2H-MoSSe, nanosheet, 4 layers by r2SCAN+D3(BJ) → average distance from each atom to its closest neighbor 2.446 Å, separation of the outermost nuclei along the surface normal 22.27 Å, mean interlayer distance 6.354 Å
(1 1 0) NaCl-type tin arsenide surface, 12.1 Å film by r²SCAN → average distance from each atom to its closest neighbor 2.753 Å, film thickness t from the outermost nuclear positions 10.15 Å, shortest interatomic distance 2.731 Å
(1 0 0) Mg₃WRh₄ surface (I4/mmm), 10.9 Å film by r²SCAN → average distance from each atom to its closest neighbor 2.585 Å, film thickness t from the outermost nuclear positions 9.252 Å, shortest interatomic distance 2.458 Å
(0 1 0) Ca₂Pt₂GaSn₃ surface (Cm), 4.4 Å film by GGA-PBEsol → average distance from each atom to its closest neighbor 2.698 Å, film thickness t from the outermost nuclear positions 2.723 Å, shortest interatomic distance 2.515 Å
Hf2WGa2 (P4/mbm), (100) surface, 13.8 Å film by r²SCAN → average distance from each atom to its closest neighbor 2.623 Å, film thickness t from the outermost nuclear positions 12.62 Å, shortest interatomic distance 2.471 Å
(1 1 0) CrMnIrSi surface (F4̄3m), 6.2 Å film by GGA-PBEsol (remark: doubtful) → average distance from each atom to its closest neighbor 2.474 Å, film thickness t from the outermost nuclear positions 4.330 Å, shortest interatomic distance 2.433 Å
Mg3AuAg2, (101) film, about 9 Å thick ({310} on the underlying cubic axes), with Cd for the outermost Ag by GGA-PBEsol → average distance from each atom to its closest neighbor 2.791 Å, separation of the outermost nuclei along the surface normal 8.685 Å, shortest interatomic distance between a substituted site and the remainder of the film 2.883 Å
Pt₂In₃, (0001) surface slab, about 11 Å thick, with Ga for the outermost In by GGA-PBEsol → average distance from each atom to its closest neighbor 2.698 Å, separation of the outermost nuclei along the surface normal 8.912 Å, shortest interatomic distance between a substituted site and the remainder of the film 2.653 Å
(112̄0) SrCuAs surface (P6₃/mmc), 8.4 Å film by r²SCAN → average distance from each atom to its closest neighbor 2.580 Å, film thickness t from the outermost nuclear positions 6.344 Å, shortest interatomic distance 2.313 Å
(101̄1) Pd₃S₂ surface (R32), 4.4 Å film by r²SCAN → average distance from each atom to its closest neighbor 2.375 Å, film thickness t from the outermost nuclear positions 2.220 Å, shortest interatomic distance 2.370 Å
YNi2Cu4 (I4/mmm), (101) surface, 3.8 Å film by r²SCAN → average distance from each atom to its closest neighbor 2.414 Å, film thickness t from the outermost nuclear positions 2.342 Å, shortest interatomic distance 2.293 Å
(0 1 0) RbAgHgSe₂ surface (C2/m), 4.4 Å film by r²SCAN → average distance from each atom to its closest neighbor 2.651 Å, film thickness t from the outermost nuclear positions 4.785 Å, shortest interatomic distance 2.460 Å
(0 0 1) Sc₅CN₄ surface (I4/m), 6.7 Å film by r²SCAN → average distance from each atom to its closest neighbor 2.211 Å, film thickness t from the outermost nuclear positions 4.509 Å, shortest interatomic distance 2.198 Å
Sc5Rh4Sn (P4/mmm), (110) surface, 8.9 Å film by r²SCAN → average distance from each atom to its closest neighbor 2.726 Å, film thickness t from the outermost nuclear positions 6.951 Å, shortest interatomic distance 2.610 Å
(1 0 0) hafnia surface (Pmn2₁), 6.8 Å film by HSE → average distance from each atom to its closest neighbor 1.977 Å, film thickness t from the outermost nuclear positions 5.444 Å, shortest interatomic distance 1.939 Å
(0 1 0) Hf₅TaC₆ surface (C2/m), 4.9 Å film by r²SCAN → average distance from each atom to its closest neighbor 2.227 Å, film thickness t from the outermost nuclear positions 3.096 Å, shortest interatomic distance 2.213 Å
(1 0 0) LaCuNiGe₂ surface (I4̄m2), 8.3 Å film by r²SCAN → average distance from each atom to its closest neighbor 2.488 Å, film thickness t from the outermost nuclear positions 6.657 Å, shortest interatomic distance 2.345 Å
(1 0 0) CuMnBiSe₃ surface (P2₁/m), 15.1 Å film by HSE (remark: not the ground state) → average distance from each atom to its closest neighbor 2.578 Å, film thickness t from the outermost nuclear positions 14.91 Å, shortest interatomic distance 2.435 Å
(1 0 0) CeRuSi₃ surface (I4mm), 8.3 Å film by r²SCAN → average distance from each atom to its closest neighbor 2.482 Å, film thickness t from the outermost nuclear positions 6.360 Å, shortest interatomic distance 2.291 Å
MgSc2Au2 (P4/mbm), (100) surface, 7.6 Å film by r²SCAN → average distance from each atom to its closest neighbor 2.754 Å, film thickness t from the outermost nuclear positions 5.998 Å, shortest interatomic distance 2.740 Å
(0 0 1) Zr₆Ru₅Pd surface (Immm), 13.8 Å film by r²SCAN → average distance from each atom to its closest neighbor 2.750 Å, film thickness t from the outermost nuclear positions 11.74 Å, shortest interatomic distance 2.629 Å
(1 0 0) BaCo₂Ga₅ surface (Immm), 10.1 Å film by r²SCAN → average distance from each atom to its closest neighbor 2.460 Å, film thickness t from the outermost nuclear positions 8.963 Å, shortest interatomic distance 2.248 Å
(1 0 0) HfPtNiZn surface (I4̄m2), 7.9 Å film by r²SCAN → average distance from each atom to its closest neighbor 2.636 Å, film thickness t from the outermost nuclear positions 6.335 Å, shortest interatomic distance 2.544 Å
PdNiCu2 (R-3m), (10-10) surface, 6.7 Å film by GGA-PBEsol → average distance from each atom to its closest neighbor 2.443 Å, film thickness t from the outermost nuclear positions 5.806 Å, shortest interatomic distance 2.351 Å
(1 0 0) BaCo₂Ge₂ surface (I4/mmm), 9.9 Å film by GGA-PBEsol → average distance from each atom to its closest neighbor 2.462 Å, film thickness t from the outermost nuclear positions 8.360 Å, shortest interatomic distance 2.195 Å
(1 0 0) MnPdNiGa surface (I4̄m2), 7.6 Å film by r²SCAN → average distance from each atom to its closest neighbor 2.527 Å, film thickness t from the outermost nuclear positions 6.090 Å, shortest interatomic distance 2.424 Å
(0 1 0) Ba₃Mg₂As₄ surface (C2/m), 9.1 Å film by r²SCAN → average distance from each atom to its closest neighbor 2.762 Å, film thickness t from the outermost nuclear positions 7.085 Å, shortest interatomic distance 2.421 Å
(1 0 1) Sc₄Zn surface (I4/mmm), 12.7 Å film by r²SCAN → average distance from each atom to its closest neighbor 2.924 Å, film thickness t from the outermost nuclear positions 11.85 Å, shortest interatomic distance 2.814 Å
Hf2N (Pnnm), (001) surface, 9.6 Å film by r²SCAN → average distance from each atom to its closest neighbor 2.172 Å, film thickness t from the outermost nuclear positions 7.879 Å, shortest interatomic distance 2.066 Å
La₂NBi, (100) surface slab, about 7 Å thick, with Y for the outermost La by GGA-PBEsol → average distance from each atom to its closest neighbor 2.525 Å, separation of the outermost nuclei along the surface normal 4.685 Å, shortest interatomic distance between a substituted site and the remainder of the film 2.299 Å
(1 0 0) CsPb₂Cl₅ surface (Immm), 10.8 Å film by r²SCAN → average distance from each atom to its closest neighbor 2.938 Å, film thickness t from the outermost nuclear positions 10.18 Å, shortest interatomic distance 2.781 Å
CaAg4ZnGa2 (R-3m), (10-10) surface, 6.4 Å film by GGA-PBEsol → average distance from each atom to its closest neighbor 2.665 Å, film thickness t from the outermost nuclear positions 6.155 Å, shortest interatomic distance 2.492 Å